Relaxed structures from a DFT study of interstitial H in amorphous In-Sn oxide (In:Sn = 9:1)

They can include metastable forms and reference structures, such as a clean host or a free molecule. Learned potentials proposed many of the starting structures, and made any amorphous part.

A periodic cell (HIn54O93Sn6, charge -1), relaxed in r2SCAN:
154
Lattice="12.6639 0 0 0 12.6639 0 0 0 12.6639" pbc="T T T"
O 11.157 6.164 0.193
In 10.741 4.092 0.255
O 11.559 2.08 0.478
O 3.369 2.899 0.568
O 8.624 3.576 0.564
In 7.226 5.293 0.667
O 11.247 11.518 0.668
In 1.273 2.414 0.805
In 4.019 4.966 0.825
O 1.676 0.334 1.019
In 10.209 0.581 1.138
O 6.099 1.919 1.194
O 5.305 10.712 1.326
O 5.538 6.33 1.447
In 10.43 7.778 1.434
O 7.688 9.157 1.418
In 5.607 8.449 1.479
O 1.548 10.215 1.581
In 0.069 5.466 1.817
O 2.183 5.871 1.773
In 1.758 8.091 1.774
In 7.281 11.3 1.783
In 0.245 11.822 1.912
O 8.351 0.46 2.012
O 3.696 8.682 2.217
O 12.38 7.482 2.311
In 3.45 10.836 2.251
In 4.399 1.999 2.412
O 10.904 4.465 2.363
O 8.861 6.73 2.374
Sn 7.609 2.331 2.478
O 0.604 3.526 2.552
O 7.21 4.412 2.667
O 4.339 4.211 2.807
O 11.422 0.534 2.979
O 10.284 9.215 3.017
O 3.994 0.02 3.115
O 2.588 2.26 3.32
In 9.194 4.963 3.449
In 8.256 8.541 3.436
In 2.365 4.341 3.539
In 11.588 2.604 3.551
O 9.192 2.764 3.643
In 5.614 5.709 3.585
O 6.269 7.798 3.578
O 6.217 1.709 3.848
O 7.335 10.659 3.797
O 0.992 11.797 3.898
O 1.387 8.489 4.149
In 11.88 8.543 4.178
O 3.816 6.742 4.42
O 4.064 10.483 4.407
O 1.097 5.646 4.588
In 2.247 0.816 4.654
In 5.323 12.239 4.693
In 4.77 8.594 4.806
O 0.249 1.63 5.111
O 10.919 6.947 5.126
H 3.149 3.737 5.243
In 1.893 10.336 5.2
In 11.951 12.297 5.171
O 11.159 3.707 5.258
O 5.713 4.712 5.407
O 8.61 5.364 5.386
Sn 2.175 7.105 5.509
O 8.635 8.639 5.51
O 12.343 10.086 5.639
In 8.409 10.813 5.608
O 4.262 1.233 5.707
In 5.862 2.652 5.679
In 12.114 5.445 5.94
O 9.954 12.192 5.934
O 6.865 12.216 6.057
O 2.94 8.847 6.296
O 2.174 12.121 6.254
In 9.33 3.531 6.374
Sn 9.337 6.924 6.499
O 5.54 7.872 6.594
O 0.563 7.306 6.922
O 7.472 2.792 6.956
In 2.954 3.98 6.973
In 12.615 2.387 7.118
In 5.616 5.864 7.139
O 3.118 6.078 7.095
O 12.309 0.23 7.29
O 0.751 4.452 7.251
O 10.434 5.189 7.386
O 4.584 11.197 7.512
In 3.489 0.397 7.636
O 10.427 2.151 7.556
In 12.201 9.132 7.593
O 7.725 10.242 7.647
O 2.218 2.177 7.655
O 7.689 6.626 7.747
O 10.355 8.115 7.785
Sn 10.313 0.141 7.932
O 4.914 4.046 7.992
Sn 6.457 11.903 8.025
O 5.478 0.981 8.155
In 6.617 8.522 8.211
In 3.341 9.598 8.199
O 10.932 10.806 8.179
In 1.534 6.248 8.532
O 1.279 10.07 8.456
O 8.422 0.098 8.733
In 6.411 2.635 8.832
In 9.4 9.618 8.893
In 0.479 11.94 8.988
O 12.558 2.872 9.284
In 11.221 4.58 9.262
O 5.003 9.164 9.293
O 2.314 0.194 9.456
O 5.614 6.37 9.521
O 2.531 7.861 9.595
O 11.316 0.106 9.822
In 2.075 2.511 9.772
O 7.574 4.045 9.822
O 2.41 4.681 9.769
In 7.862 6.157 9.935
O 7.975 8.403 9.872
O 9.917 6.021 10.034
O 0.006 6.054 9.998
O 6.418 11.447 9.978
O 11.932 8.993 10.144
O 4.21 2.639 10.208
In 4.548 4.703 10.256
In 4.426 7.79 10.713
O 9.294 10.738 10.659
O 6.893 1.502 10.772
In 1.385 9.23 10.818
Sn 8.051 12.366 10.792
O 10.423 3.431 10.912
In 11.726 1.748 10.975
In 11.161 7.271 11.039
O 0.552 11.196 11.096
In 8.421 2.821 11.297
O 3.177 10.292 11.303
O 1.165 1.646 11.433
In 11.196 10.633 11.462
In 1.48 5.791 11.555
O 3.587 6.108 11.734
In 5.202 10.903 11.717
In 2.283 12.353 11.685
O 9.387 0.898 11.761
In 5.091 2.022 12
O 7.855 6.693 11.996
O 5.727 8.786 12.013
In 7.977 8.917 11.956
O 4.291 0.102 12.066
O 5.665 4.228 12.133
O 1.124 7.75 12.322
O 10.159 8.774 12.286
O 7.36 11.267 12.355
O 0.468 4.32 12.609

A periodic cell (HIn54O93Sn6, charge -1), relaxed in HSE06:
154
Lattice="12.6639 0 0 0 12.6639 0 0 0 12.6639" pbc="T T T"
In 10.697 4.098 0.236
O 11.168 6.155 0.172
O 11.534 2.096 0.446
O 8.603 3.596 0.494
O 3.356 2.89 0.602
In 7.184 5.242 0.636
O 11.249 11.526 0.707
In 1.257 2.435 0.764
In 4.004 4.958 0.826
O 1.643 0.366 0.995
In 10.204 0.594 1.136
O 6.055 1.941 1.21
O 5.323 10.723 1.339
O 5.536 6.317 1.434
In 10.449 7.736 1.448
O 7.663 9.101 1.396
In 5.603 8.432 1.479
O 1.563 10.237 1.656
In 0.081 5.443 1.772
O 2.187 5.867 1.783
In 1.764 8.096 1.782
In 7.315 11.257 1.769
In 0.259 11.848 1.924
O 8.323 0.459 1.955
O 3.698 8.683 2.186
O 10.912 4.459 2.313
O 12.407 7.445 2.307
In 3.485 10.823 2.275
In 4.363 2.007 2.428
O 8.913 6.713 2.427
Sn 7.569 2.309 2.478
O 0.623 3.514 2.534
O 7.218 4.403 2.647
O 4.333 4.233 2.809
O 11.421 0.566 2.967
O 10.321 9.173 3.004
O 3.944 0.03 3.144
O 2.624 2.315 3.438
In 8.281 8.519 3.432
In 11.59 2.622 3.525
O 9.186 2.735 3.546
In 2.367 4.378 3.534
In 9.214 4.918 3.457
In 5.621 5.722 3.567
O 6.268 7.802 3.575
O 7.526 10.589 3.738
O 6.192 1.725 3.862
O 0.953 11.833 3.929
O 1.392 8.495 4.166
In 11.899 8.529 4.167
O 3.82 6.769 4.44
O 4.094 10.47 4.41
O 1.13 5.649 4.624
In 2.188 0.848 4.684
In 4.793 8.587 4.832
In 5.204 12.295 4.774
O 0.194 1.668 5.134
O 11.049 3.818 5.12
O 10.969 6.985 5.195
In 1.885 10.348 5.193
In 11.916 12.314 5.168
H 3.238 3.799 5.265
O 5.758 4.762 5.397
O 8.639 5.381 5.391
Sn 2.185 7.123 5.529
O 8.644 8.615 5.516
O 12.347 10.087 5.62
In 8.405 10.78 5.607
In 5.846 2.717 5.662
O 4.267 1.29 5.763
In 12.118 5.423 5.922
O 6.802 12.107 6.037
O 9.947 12.153 5.95
O 2.247 12.129 6.223
O 2.938 8.873 6.303
In 9.337 3.561 6.392
Sn 9.354 6.935 6.506
O 5.557 7.869 6.61
O 7.474 2.796 6.926
O 0.587 7.316 6.938
In 2.935 3.994 6.973
In 5.618 5.869 7.145
O 3.111 6.087 7.109
In 12.639 2.35 7.167
O 0.736 4.426 7.224
O 12.324 0.201 7.271
O 10.454 5.176 7.395
O 10.451 2.129 7.473
In 12.197 9.137 7.544
O 4.562 11.213 7.572
In 3.489 0.412 7.675
O 2.22 2.189 7.669
O 7.736 10.233 7.662
O 7.702 6.63 7.758
O 10.36 8.129 7.804
Sn 10.32 0.134 7.921
O 4.925 4.038 7.969
Sn 6.455 11.885 8.032
O 5.496 0.961 8.18
In 6.634 8.519 8.222
In 3.325 9.604 8.214
O 10.962 10.802 8.2
In 1.538 6.271 8.536
O 1.258 10.058 8.461
O 8.433 0.077 8.723
In 6.426 2.629 8.801
In 9.413 9.632 8.912
In 0.439 11.911 9.008
O 12.556 2.899 9.284
In 11.239 4.601 9.268
O 4.99 9.12 9.27
O 2.269 0.196 9.445
O 5.612 6.338 9.522
O 2.525 7.867 9.628
O 2.409 4.693 9.743
O 11.319 0.181 9.764
In 2.065 2.531 9.773
O 7.573 4.025 9.806
In 7.865 6.136 9.922
O 7.988 8.406 9.883
O 9.915 6.019 10.032
O 0.012 6.069 9.996
O 6.43 11.429 9.979
O 4.18 2.639 10.222
In 4.537 4.686 10.248
O 11.943 8.988 10.244
In 4.433 7.76 10.699
O 9.347 10.766 10.653
O 6.895 1.487 10.766
In 1.388 9.246 10.842
Sn 8.058 12.344 10.79
O 10.421 3.434 10.891
In 11.725 1.765 10.962
In 11.138 7.265 11.039
O 0.521 11.208 11.112
In 8.43 2.793 11.262
O 3.159 10.34 11.291
O 1.155 1.662 11.414
In 1.489 5.823 11.54
In 11.189 10.571 11.549
O 3.588 6.083 11.724
In 5.197 10.906 11.728
In 2.273 12.369 11.669
O 9.378 0.885 11.752
In 5.087 2.014 11.997
O 7.812 6.65 11.976
O 5.685 8.782 12.012
In 7.943 8.851 11.965
O 4.282 0.105 12.052
O 5.628 4.207 12.125
O 1.182 7.765 12.344
O 10.12 8.738 12.314
O 7.367 11.229 12.341
O 0.501 4.341 12.584

A periodic cell (In54O93Sn6), relaxed in r2SCAN:
153
Lattice="12.6639 0 0 0 12.6639 0 0 0 12.6639" pbc="T T T"
In 10.77 4.115 0.161
O 11.176 6.174 0.174
O 11.584 2.08 0.406
O 8.646 3.576 0.538
O 3.369 2.825 0.639
O 11.29 11.561 0.566
In 1.234 2.428 0.714
In 7.236 5.283 0.705
In 4.005 4.969 0.777
O 1.656 0.356 1.019
In 10.218 0.589 1.071
O 6.081 1.892 1.182
In 10.419 7.759 1.396
O 5.236 10.866 1.387
O 5.52 6.285 1.502
In 5.578 8.419 1.524
O 7.638 9.175 1.539
O 1.483 10.244 1.609
O 2.162 5.894 1.748
In 1.71 8.124 1.71
In 0.072 5.444 1.847
In 7.256 11.308 1.815
In 0.212 11.866 1.919
O 8.371 0.432 1.952
O 3.652 8.707 2.146
O 10.985 4.362 2.292
O 12.364 7.485 2.302
In 3.367 10.873 2.254
Sn 7.614 2.285 2.431
O 8.921 6.625 2.411
In 4.423 2.032 2.453
O 0.831 3.344 2.606
O 4.269 4.117 2.747
O 7.201 4.364 2.7
O 11.4 0.551 2.931
O 10.223 9.194 2.986
O 3.663 0.235 3.181
In 8.255 8.379 3.449
In 11.611 2.61 3.511
In 2.372 4.578 3.535
In 9.267 4.88 3.525
O 9.165 2.701 3.6
In 5.587 5.563 3.604
O 6.224 7.71 3.608
O 6.236 1.544 3.786
O 7.05 10.862 3.888
O 0.974 11.901 3.918
O 1.361 8.546 4.147
In 11.844 8.573 4.149
O 3.681 6.571 4.329
O 4.017 10.428 4.349
O 0.889 5.723 4.484
In 5.319 12.091 4.589
In 2.208 0.982 4.732
O 2.701 3.034 4.847
In 4.734 8.443 4.875
O 10.881 3.973 4.983
O 0.112 1.693 5.128
O 10.797 6.988 5.069
In 1.872 10.384 5.207
In 11.905 12.306 5.159
O 5.401 4.234 5.352
O 8.293 5.501 5.381
Sn 2.054 7.101 5.47
O 8.577 8.713 5.479
O 12.308 10.112 5.616
In 8.321 10.87 5.607
O 4.319 1.022 5.671
In 6.165 2.038 5.821
In 12.007 5.508 5.916
O 9.901 12.236 5.899
O 6.873 12.437 6.095
O 3.003 8.787 6.247
O 2.093 12.178 6.276
In 9.375 3.542 6.414
Sn 9.299 6.992 6.49
O 5.633 7.432 6.485
In 3.542 3.878 6.582
In 6.422 5.39 6.774
O 2.774 5.787 6.854
O 0.494 7.349 6.892
O 7.438 3.135 7.016
In 0.082 2.368 7.175
O 12.295 0.221 7.283
O 10.256 5.255 7.318
O 10.467 2.158 7.529
O 0.212 4.506 7.482
O 4.549 11.226 7.488
In 3.497 0.42 7.593
O 2.387 2.368 7.576
In 12.129 9.162 7.601
O 7.515 10.17 7.572
O 10.292 8.152 7.788
Sn 10.303 0.13 7.919
O 7.795 6.583 7.854
O 5.556 1.096 8.014
Sn 6.412 11.88 8.035
O 5.077 4.294 8.078
O 10.784 10.797 8.111
In 6.437 8.241 8.233
In 3.293 9.58 8.174
O 1.258 10.101 8.365
In 1.503 6.128 8.464
O 8.41 0.07 8.719
In 9.217 9.648 8.827
In 0.552 11.978 8.94
In 6.288 2.716 8.993
In 11.29 4.599 9.145
O 4.97 9.205 9.231
O 12.656 2.739 9.291
O 2.36 0.267 9.4
O 2.495 7.829 9.492
In 2.158 2.584 9.707
O 11.351 0.017 9.831
O 2.413 4.722 9.848
O 5.717 6.577 9.817
O 7.577 4.087 9.88
O 7.913 8.415 9.887
O 9.951 5.991 10.034
O 0.006 6.078 9.991
O 6.354 11.528 10
In 7.895 6.194 10.083
O 11.939 9.035 10.098
O 4.306 2.749 10.179
In 4.562 4.894 10.224
O 9.25 10.736 10.635
O 6.892 1.521 10.807
O 10.486 3.417 10.817
In 4.344 7.983 10.812
In 1.371 9.194 10.754
Sn 8.03 12.371 10.794
In 11.766 1.714 10.929
In 11.157 7.3 11.009
O 0.659 11.197 11.036
In 8.48 2.825 11.258
O 3.278 10.011 11.319
In 11.206 10.699 11.346
O 1.245 1.678 11.387
In 1.461 5.828 11.541
O 9.403 0.9 11.705
In 2.25 12.427 11.682
O 3.553 6.206 11.774
In 5.201 10.929 11.78
O 4.248 0.115 11.977
In 5.076 2.058 12.005
In 7.989 8.964 11.981
O 7.972 6.735 12.141
O 5.785 8.845 12.099
O 5.633 4.261 12.154
O 1.057 7.779 12.298
O 10.163 8.804 12.269
O 7.358 11.257 12.376
O 0.474 4.347 12.636

A periodic cell (HIn54O93Sn6, charge +1), relaxed in r2SCAN:
154
Lattice="12.6639 0 0 0 12.6639 0 0 0 12.6639" pbc="T T T"
O 11.282 6.217 0.047
In 10.874 4.166 0.234
O 0.522 4.363 0.195
O 11.607 2.118 0.455
O 8.749 3.705 0.497
O 3.379 2.777 0.617
In 7.202 5.205 0.575
O 11.2 11.527 0.689
In 1.254 2.385 0.775
In 3.963 4.88 0.797
O 1.611 0.32 0.98
In 10.231 0.65 1.145
O 6.162 2.038 1.21
O 7.533 9.19 1.34
O 5.497 6.226 1.428
In 10.592 7.754 1.365
In 5.623 8.291 1.46
O 1.685 10.329 1.562
O 2.311 5.982 1.811
In 7.315 11.385 1.795
In 1.875 8.231 1.866
In 0.206 11.808 1.937
O 8.391 0.561 2.067
In 0.277 5.392 2.184
O 8.95 6.735 2.262
O 12.486 7.436 2.316
O 3.882 8.967 2.279
In 3.425 11.182 2.343
In 4.436 1.974 2.372
O 11.096 4.384 2.415
O 5.407 11.893 2.423
Sn 7.581 2.338 2.64
O 7.281 4.427 2.62
O 1.062 3.369 2.754
O 4.397 4.098 2.784
O 11.445 0.62 2.931
O 10.372 9.175 2.923
O 3.276 0.554 3.258
In 9.278 4.999 3.361
In 8.331 8.53 3.353
In 5.741 5.692 3.546
O 6.281 7.782 3.544
In 11.834 2.575 3.559
In 2.653 4.652 3.731
O 7.702 10.559 3.684
O 9.143 2.841 3.837
O 6.094 1.796 3.928
O 0.824 11.677 3.917
O 1.437 8.543 4.117
In 11.9 8.542 4.171
O 3.726 6.68 4.353
O 3.966 10.638 4.436
O 1.036 5.722 4.536
In 5.388 12.3 4.528
In 4.688 8.659 4.645
In 2.304 1.111 5.015
O 0.288 1.567 5.131
O 10.921 6.938 5.101
O 3.126 3.239 5.184
In 1.88 10.409 5.236
In 11.959 12.227 5.227
O 11.35 3.634 5.273
O 8.665 5.32 5.311
O 5.778 4.824 5.387
Sn 2.127 7.179 5.539
O 8.649 8.553 5.466
In 8.494 10.729 5.577
In 5.361 2.792 5.689
O 12.318 9.995 5.7
O 4.325 0.961 5.804
O 6.885 12.083 5.947
O 9.959 12.18 5.927
In 12.095 5.471 5.962
In 9.404 3.403 6.089
O 2.923 8.882 6.295
O 2.05 12.123 6.376
Sn 9.304 6.873 6.485
O 5.452 7.944 6.484
H 7.182 3.977 6.713
O 7.372 3.025 6.811
O 3.083 6.058 7.028
O 0.554 7.283 6.961
In 12.524 2.385 7.092
In 5.355 5.946 7.103
In 2.797 3.947 7.151
O 12.243 0.229 7.309
O 0.675 4.455 7.275
O 10.398 5.138 7.327
O 10.33 2.128 7.482
O 2.141 2.029 7.58
In 12.137 9.091 7.623
O 7.755 10.212 7.606
O 4.603 11.116 7.619
In 3.501 0.259 7.716
O 4.915 3.868 7.72
O 7.58 6.602 7.688
O 10.298 8.051 7.83
Sn 10.266 0.119 7.93
Sn 6.508 11.885 7.916
O 5.517 0.932 8.142
In 6.587 8.533 8.095
O 10.868 10.78 8.193
In 3.32 9.554 8.252
O 1.231 10.021 8.498
In 1.494 6.216 8.59
O 8.389 0.104 8.728
In 6.29 2.598 8.903
In 9.348 9.601 8.919
In 0.444 11.918 8.962
O 12.515 2.818 9.238
In 11.165 4.522 9.203
O 5.012 9.048 9.326
O 2.516 4.494 9.37
O 5.458 6.229 9.444
O 2.28 0.172 9.497
O 2.494 7.815 9.597
In 2.032 2.407 9.701
O 11.263 0.072 9.825
O 7.52 3.984 9.805
In 7.743 6.117 9.844
O 7.897 8.378 9.84
O 6.458 11.41 9.872
O 9.799 5.92 9.978
O 12.658 5.988 10.077
O 11.866 8.967 10.134
O 4.241 2.533 10.192
In 4.442 4.607 10.289
In 4.354 7.661 10.71
In 1.312 9.255 10.743
O 9.184 10.705 10.729
O 6.886 1.486 10.82
Sn 7.991 12.36 10.824
O 10.464 3.421 10.904
In 10.969 7.263 10.897
In 11.708 1.712 10.957
O 3.102 10.367 10.988
O 0.471 11.197 11.098
In 8.464 2.821 11.294
In 5.104 10.842 11.335
O 1.153 1.676 11.415
In 11.126 10.64 11.481
O 3.381 5.95 11.672
In 2.225 12.325 11.687
O 9.363 0.879 11.78
In 1.223 6.002 11.836
O 7.624 6.692 11.904
In 7.899 8.886 11.922
In 5.104 1.904 12.026
O 5.583 4.182 12.113
O 5.502 8.826 12.062
O 4.271 12.624 12.16
O 10.078 8.738 12.252
O 1.277 7.972 12.421
O 7.092 11.325 12.369

A periodic cell (HIn54O93Sn6, charge +1), relaxed in HSE06:
154
Lattice="12.6639 0 0 0 12.6639 0 0 0 12.6639" pbc="T T T"
O 11.264 6.209 0.059
In 10.849 4.168 0.215
O 0.531 4.392 0.179
O 11.599 2.146 0.387
O 8.737 3.729 0.43
In 7.166 5.168 0.543
O 3.364 2.793 0.629
In 1.24 2.409 0.745
O 11.201 11.534 0.704
In 3.945 4.887 0.807
O 1.575 0.354 0.946
In 10.237 0.672 1.11
O 6.126 2.03 1.232
O 7.51 9.182 1.323
O 5.497 6.22 1.422
In 10.595 7.732 1.39
In 5.617 8.28 1.451
O 1.694 10.353 1.606
O 2.307 5.981 1.824
In 7.329 11.39 1.797
In 1.865 8.241 1.871
In 0.211 11.845 1.941
O 8.393 0.585 2.038
In 0.265 5.387 2.145
O 3.874 8.952 2.238
O 8.966 6.737 2.301
O 12.496 7.421 2.318
In 4.399 1.997 2.376
O 11.083 4.376 2.397
In 3.459 11.137 2.357
O 5.426 11.84 2.463
O 7.273 4.412 2.587
Sn 7.549 2.32 2.654
O 1.057 3.392 2.737
O 11.469 0.697 2.846
O 4.38 4.113 2.791
O 10.392 9.142 2.935
O 3.285 0.54 3.265
In 9.259 4.971 3.345
In 8.339 8.527 3.353
In 5.747 5.69 3.529
O 6.273 7.784 3.535
In 11.867 2.585 3.563
In 2.638 4.679 3.726
O 7.804 10.563 3.652
O 6.067 1.797 3.932
O 9.085 2.848 3.851
O 0.744 11.633 3.924
O 1.434 8.539 4.128
In 11.914 8.546 4.181
O 3.719 6.695 4.371
O 3.973 10.6 4.436
In 5.35 12.311 4.541
O 1.049 5.735 4.565
In 4.697 8.632 4.667
In 2.312 1.134 5.015
O 0.292 1.555 5.139
O 3.119 3.252 5.165
O 10.966 6.978 5.169
In 1.886 10.402 5.216
O 11.346 3.641 5.252
O 8.721 5.332 5.307
In 11.992 12.189 5.31
O 5.795 4.838 5.371
O 8.644 8.547 5.466
Sn 2.124 7.185 5.558
In 8.485 10.717 5.579
In 5.361 2.812 5.681
O 12.342 9.971 5.734
O 4.324 0.984 5.812
O 6.84 12.013 5.947
In 12.102 5.462 5.962
O 9.981 12.121 5.964
In 9.408 3.407 6.079
O 2.917 8.886 6.304
O 2.07 12.126 6.325
Sn 9.326 6.887 6.489
O 5.469 7.925 6.487
H 7.185 3.979 6.702
O 7.378 3.032 6.797
O 3.09 6.056 7.029
O 0.579 7.282 6.996
In 12.521 2.38 7.091
In 2.792 3.952 7.13
In 5.348 5.937 7.092
O 12.257 0.223 7.332
O 0.687 4.443 7.252
O 10.42 5.142 7.334
O 10.336 2.097 7.429
O 2.155 2.034 7.572
In 12.142 9.081 7.635
O 7.749 10.202 7.619
In 3.487 0.256 7.709
O 4.912 3.854 7.675
O 7.603 6.605 7.69
O 4.579 11.126 7.656
O 10.291 8.083 7.839
Sn 10.271 0.114 7.943
Sn 6.495 11.867 7.929
O 5.521 0.916 8.142
In 6.603 8.515 8.094
In 3.308 9.554 8.256
O 10.903 10.78 8.253
O 1.226 10.017 8.525
In 1.516 6.217 8.598
O 8.397 0.064 8.731
In 6.258 2.595 8.901
In 9.343 9.624 8.935
In 0.411 11.899 9.002
O 12.519 2.852 9.213
In 11.182 4.555 9.204
O 5.004 9.012 9.284
O 2.53 4.492 9.355
O 5.455 6.204 9.437
O 2.253 0.176 9.479
O 2.494 7.815 9.627
In 2.043 2.413 9.674
O 11.262 0.132 9.808
O 7.498 3.975 9.795
In 7.759 6.101 9.826
O 7.906 8.377 9.847
O 6.454 11.402 9.883
O 9.812 5.944 9.974
O 0.015 5.995 10.081
O 4.258 2.549 10.188
O 11.882 8.96 10.214
In 4.433 4.613 10.306
In 4.372 7.657 10.691
O 6.884 1.484 10.812
In 1.327 9.269 10.768
O 9.198 10.71 10.752
Sn 7.985 12.351 10.832
In 11.732 1.756 10.921
O 10.459 3.436 10.87
In 10.975 7.26 10.924
O 3.105 10.392 11.004
O 0.457 11.203 11.114
In 8.474 2.807 11.253
O 1.169 1.713 11.385
In 5.104 10.862 11.359
In 11.121 10.595 11.537
O 3.387 5.954 11.674
In 2.218 12.348 11.675
O 9.34 0.88 11.773
In 1.243 6.022 11.825
O 7.593 6.655 11.882
In 7.891 8.819 11.929
In 5.109 1.908 12.027
O 5.495 8.824 12.048
O 5.55 4.17 12.124
O 4.258 12.648 12.143
O 10.055 8.709 12.282
O 1.29 7.976 12.435
O 7.067 11.365 12.385

A periodic cell (HIn54O93Sn6, charge +1), relaxed in r2SCAN:
154
Lattice="12.6639 0 0 0 12.6639 0 0 0 12.6639" pbc="T T T"
O 0.512 4.365 0.034
In 10.786 4.132 0.247
O 11.162 6.185 0.185
O 11.592 2.13 0.416
O 3.362 2.81 0.648
O 8.667 3.621 0.585
In 7.187 5.259 0.613
In 1.239 2.386 0.736
O 11.168 11.537 0.675
In 3.974 4.912 0.801
O 1.585 0.301 0.946
In 10.225 0.663 1.112
O 6.128 2.045 1.191
O 5.485 6.283 1.444
In 10.48 7.806 1.428
O 7.546 9.248 1.418
In 5.606 8.351 1.467
O 1.519 10.303 1.548
In 1.801 8.211 1.738
O 2.247 5.964 1.804
In 7.304 11.408 1.776
In 0.164 5.473 1.894
In 0.153 11.849 1.942
O 8.388 0.543 2.014
O 3.767 9.01 1.975
In 3.332 11.165 2.186
O 12.423 7.507 2.291
O 5.342 11.774 2.273
In 4.462 2.035 2.449
O 11.051 4.424 2.409
O 8.88 6.775 2.354
Sn 7.629 2.383 2.511
O 0.925 3.381 2.648
O 7.226 4.473 2.651
O 4.34 4.152 2.798
O 11.418 0.656 2.915
O 10.29 9.234 3.001
O 3.279 0.526 3.143
In 9.249 5.019 3.421
In 8.256 8.583 3.42
In 5.674 5.719 3.539
In 11.721 2.629 3.577
In 2.455 4.584 3.595
O 6.23 7.816 3.574
O 9.147 2.862 3.75
O 6.216 1.666 3.826
O 7.435 10.659 3.815
O 0.85 11.765 3.91
O 1.423 8.541 4.106
In 11.889 8.553 4.167
O 3.759 6.719 4.338
O 3.936 10.531 4.328
In 5.407 12.076 4.373
O 1.013 5.746 4.545
In 4.7 8.627 4.779
In 2.29 1.086 4.883
O 3.013 3.204 5.046
O 0.274 1.637 5.128
O 10.887 6.952 5.097
H 4.753 4.192 5.212
In 1.871 10.4 5.178
O 11.227 3.683 5.306
O 8.556 5.388 5.347
In 11.988 12.276 5.252
O 5.617 4.625 5.375
Sn 2.132 7.161 5.502
O 8.609 8.637 5.499
O 4.345 0.834 5.646
In 8.485 10.826 5.599
O 12.32 10.036 5.679
In 6.144 1.883 5.903
O 9.962 12.249 5.928
In 12.091 5.484 5.954
O 6.887 12.349 5.966
In 9.314 3.544 6.295
O 2.939 8.879 6.28
O 2.027 12.142 6.311
Sn 9.291 6.933 6.481
O 5.479 7.859 6.561
O 0.549 7.306 6.926
O 7.473 2.88 7.037
In 2.909 3.926 6.978
O 3.102 6.028 7.002
In 12.533 2.438 7.103
O 0.756 4.458 7.228
In 5.543 5.868 7.187
O 12.261 0.281 7.323
O 10.393 5.211 7.36
In 3.469 0.285 7.632
O 2.229 2.103 7.632
O 10.366 2.188 7.559
In 12.137 9.116 7.606
O 7.689 10.263 7.582
O 4.605 11.151 7.558
O 7.614 6.63 7.732
O 10.287 8.114 7.795
Sn 10.272 0.177 7.945
Sn 6.48 11.923 7.939
O 5.519 1.053 8.004
O 4.849 4.081 8.04
In 6.565 8.548 8.168
In 3.301 9.568 8.23
O 10.863 10.826 8.166
In 1.513 6.201 8.509
O 1.229 10.035 8.483
O 8.382 0.104 8.724
In 6.338 2.694 8.909
In 9.353 9.639 8.908
In 0.444 11.934 8.966
In 11.144 4.598 9.246
O 12.531 2.905 9.25
O 4.99 9.184 9.349
O 2.305 0.154 9.456
O 5.546 6.383 9.528
O 2.512 7.818 9.557
In 2.068 2.482 9.724
O 11.263 0.103 9.832
O 2.37 4.655 9.775
O 7.513 4.083 9.898
In 7.785 6.198 9.932
O 7.897 8.446 9.857
O 6.393 11.523 9.883
O 9.833 6.023 10.043
O 12.617 6.066 9.982
O 11.824 9.003 10.123
O 4.21 2.594 10.223
In 4.493 4.693 10.27
In 4.371 7.772 10.737
In 1.289 9.214 10.734
O 9.184 10.741 10.713
O 6.849 1.521 10.786
Sn 7.984 12.396 10.811
In 11.71 1.773 10.919
O 10.405 3.452 10.91
In 11.078 7.28 11.024
O 3.087 10.29 11.123
O 0.477 11.185 11.066
In 8.408 2.839 11.322
O 1.152 1.658 11.379
In 5.092 10.868 11.361
In 1.422 5.831 11.536
In 11.128 10.663 11.468
O 3.536 6.092 11.743
In 2.206 12.321 11.653
O 9.334 0.916 11.765
In 5.053 1.943 12.032
O 7.703 6.758 11.997
In 7.915 8.969 11.951
O 5.597 4.215 12.132
O 5.612 8.884 12.057
O 4.243 12.646 12.13
O 1.14 7.796 12.303
O 10.087 8.783 12.291
O 7.121 11.316 12.343
